Mn5Si2 (space group C2/m, no. 12); r2SCAN (remark: doubtful); mean distance from the Si site to its 7 nearest neighbours: 2.452 Å